Calculated properties

formula; system; theory; remark; out-of-plane strain in the film's middle (relative to the bulk at the same in-plane lattice) [%]
a shorted capacitor of wurtzite Zn0.67Mg0.33O (0001) between Re(0001) electrodes; 8 cation planes thick, ordered alloy with zigzag chains of the rarer cation, hcp Re strained to fit the film, single domain; r2SCAN+rVV10; "not checked against measurements; an interface reacted"; 0.2
zero-bias junction of w-ZnO(0001) with Ta-terminated TaC(111) on both sides; film: 8 cation layers, single domain, electrodes: rock-salt TaC strained to film; r2SCAN+rVV10; "not checked against measurements; an interface reacted"; 0.3